Simulation summary

crystal & symmetry & method & result \\
\hline
Sc3Sn & Pm-3n & DFT-r2SCAN & volume 22.9 Å³/atom \\
LiSc5S8 & C2/m & DFT-r2SCAN & energy of formation -2.11 eV/atom \\
orthorhombic BaF$_4$Pd & Cmc2$_1$ & DFT-r2SCAN & largest atomic moment 1.31 μB; magnetisation 0.00 T; lead of parallel spins over the best other order -159 meV per magnetic atom \\
NaPt6Zn4In & I4/mmm & DFT-r2SCAN & bulk modulus 166 GPa \\